Calculated properties

Calculations on monoclinic Li$_{2}$Mg$_{2}$SiSr$_{2}$Te$_{3}$ (#6) with r²SCAN yield a magnetic moment of 0.00 Bohr magnetons per atom.
With PBEsol, we obtain for orthorhombic Al$_{3}$ScTi$_{2}$(151) surface (#65) an E$_{vac}$ − E$_{F}$ of 3.94 eV.
Calculations on Cd2SbN3 (Cmc21) with r²SCAN+rVV10 yield a ρ of 6.89 g/cm3, a decomposition energy (negative if stable) of 297 meV per atom and an atomisation energy per atom of 3.06 eV per atom.
With r²SCAN, we obtain for orthorhombic Ba$_{6}$Cu$_{6}$La$_{3}$O$_{25}$Ta$_{3}$ (#25) a calculated E$_{gap}$ of 0.00 eV.